When an O atom (bonded to 2 Ga and 1 Zn at 1.81 to 2.01 Å) in low-density amorphous InGaZnO4 (5.53 g/cm³) (quenched structure 6, no defects) is calculated with r2SCAN (remark: such values missed their lab check; a learned potential made the glass), the ¹⁷O C_Q is 4.81 MHz and the asymmetry parameter η of the electric field gradient tensor is 0.43.

When an O atom (bonded to 2 In, 1 Ga and 1 Zn; 2.55 Å from the defect) at an O vacancy holding two H (charge +2; as one H on metal and a hydroxyl; the missing O was bonded to 2 Ga and 1 Zn; nearest metals Ga at 1.8 Å, Ga at 1.9 Å, Zn at 2.1 Å, Ga at 2.5 Å and Ga at 3.7 Å) in a-InGaZnO (In:Ga:Zn = 2:1:1) is calculated with LAK on r2SCAN geometries (remark: such values missed their lab check; a learned potential made the glass), the ¹⁷O C_Q is 3.87 MHz.

We ran LAK on r2SCAN geometries on an O atom (bonded to 3 In and 1 Zn; 2.83 Å from the defect) at an O vacancy (charge +2; the missing O was bonded to 2 In and 2 Zn; nearest metals Zn at 2.3 Å, In at 2.5 Å, In at 2.7 Å, Zn at 3.1 Å and Zn at 3.2 Å) in non-crystalline In-Zn oxide of metal composition In:Zn = 1:1 (remark: such values missed their lab check; a learned potential made the glass) and found that its ¹⁷O C_Q is 2.12 MHz.

When an O atom (bonded to 2 Ga and 2 Zn; 3.09 Å from the defect) at an O vacancy holding one H (charge +1; as H on metal; the missing O was bonded to 2 Ga and 1 Zn; nearest metals Ga at 1.8 Å, Zn at 1.9 Å, Zn at 2.5 Å, Ga at 3.2 Å and Zn at 3.6 Å) in non-crystalline Ga-Zn oxide of metal composition Ga:Zn = 1:2 is calculated with r2SCAN (remark: such values missed their lab check; a learned potential made the glass; includes a lasting rearrangement of the glass), the ¹⁷O C_Q is 1.54 MHz and the asymmetry parameter η of the electric field gradient tensor is 0.80.

When an O atom (bonded to 1 In, 1 Ga and 1 Zn; 2.50 Å from the defect) at an O vacancy holding one H (charge -1; as H on metal; the missing O was bonded to 2 In and 2 Ga; nearest metals In at 1.5 Å, Zn at 1.7 Å, In at 2.3 Å, Ga at 2.8 Å and Ga at 3.7 Å) in amorphous In-Ga-Zn oxide (In:Ga:Zn = 4:2:3) is calculated with r2SCAN (remark: such values missed their lab check; a learned potential made the glass; metals trap two of the electrons, and in HSE06 such forms are almost never as stable as charge +1), the ¹⁷O C_Q is 6.03 MHz and the asymmetry parameter η of the electric field gradient tensor is 0.09.

We ran r2SCAN on an O atom (bonded to 2 In and 1 Zn; to 3 In and 1 Zn without the defect; 3.57 Å from the defect) at interstitial H (charge -1; as a hydroxyl; nearest metals In at 2.6 Å, Zn at 2.7 Å, In at 2.7 Å, In at 2.7 Å and In at 2.8 Å) in a-InGaZnO (In:Ga:Zn = 2:1:2) (remark: such values missed their lab check; a learned potential made the glass; it may ionize in a larger cell; metals trap two of the electrons, and in HSE06 such forms are almost never as stable as charge +1; includes a lasting rearrangement of the glass; the sign means little, as η is near 1) and found that its ¹⁷O C_Q is 2.40 MHz and its asymmetry parameter η of the electric field gradient tensor is 0.95.

When an O atom (bonded to 3 Ga; 3.85 Å from the defect) at interstitial H (charge -1; as a hydroxyl; nearest metals Ga at 2.3 Å, In at 2.5 Å, In at 2.7 Å, In at 2.9 Å and Zn at 3.2 Å) in a-InGaZnO (In:Ga:Zn = 2:2:1) is calculated with HSE06 on r2SCAN geometries (remark: such values missed their lab check; a learned potential made the glass; metals trap two of the electrons, and in HSE06 such forms are almost never as stable as charge +1), the ¹⁷O C_Q is 5.97 MHz.

When an O atom (bonded to 2 In and 1 Zn; 3.02 Å from the defect) at interstitial H (charge +1; as a hydroxyl; nearest metals Ga at 2.3 Å, Zn at 2.4 Å, Zn at 2.5 Å, Zn at 2.6 Å and In at 3.1 Å) in a-InGaZnO (In:Ga:Zn = 1:1:2) is calculated with r2SCAN (remark: such values missed their lab check; a learned potential made the glass), the ¹⁷O C_Q is 5.06 MHz and the asymmetry parameter η of the electric field gradient tensor is 0.29.

We ran LAK on r2SCAN geometries on an O atom (bonded to 1 In and 2 Ga; 2.25 Å from the defect) at interstitial H (charge +1; as a hydroxyl; nearest metals Ga at 2.4 Å, In at 2.7 Å, Ga at 2.8 Å, Ga at 3.0 Å and In at 3.2 Å) in amorphous In-Ga oxide (In:Ga = 2:1) (remark: such values missed their lab check; a learned potential made the glass) and found that its ¹⁷O C_Q is 5.85 MHz.

We ran HSE06 on r2SCAN geometries on an O atom (bonded to 1 In, 1 Ga and 1 Zn; 2.97 Å from the defect) at an O vacancy holding one H (charge +1; as H on metal; the missing O was bonded to 1 Ga and 3 Zn; nearest metals Zn at 1.7 Å, Zn at 1.9 Å, Zn at 2.1 Å, Ga at 2.7 Å and In at 3.5 Å) in a-InGaZnO (In:Ga:Zn = 1:2:1) (remark: such values missed their lab check; a learned potential made the glass) and found that its ¹⁷O C_Q is 5.55 MHz.

We ran LAK on r2SCAN geometries on an O atom (bonded to 2 Ga and 1 Zn; 2.77 Å from the defect) at interstitial H (charge -1; as H on metal; nearest metals Zn at 1.6 Å, Ga at 2.2 Å, Zn at 2.7 Å, Ga at 2.9 Å and In at 3.0 Å) in amorphous In-Ga-Zn oxide (In:Ga:Zn = 1:3:2) (remark: such values missed their lab check; a learned potential made the glass; usually not the lowest form at this charge) and found that its ¹⁷O C_Q is 3.84 MHz.

We ran HSE06 on r2SCAN geometries on an O atom (bonded to 1 In and 2 Ga at 1.80 to 2.12 Å) in a-InGaZnO (In:Ga:Zn = 3:1:1) (quenched structure 1, no defects) (remark: such values missed their lab check; a learned potential made the glass) and found that its ¹⁷O C_Q is 6.02 MHz.